Computed values

| crystal | symmetry | theory | E<sub>inv</sub> (G0W0, negative for inverted bands) [eV] | energy margin of the topological classification (G0W0) [eV] | lasting inversion energy from one-shot GW [eV] |
|---|---|---|---|---|---|
| HfPdGe | P6<sub>3</sub>mc, #186 | G₀W₀@HSE06 with spin-orbit coupling | -0.53 | 0.53 | 0.00 |
| SC16 GaAs | Pa-3, #205 | G₀W₀@HSE06 with spin-orbit coupling | -0.02 | 0.02 | 0.00 |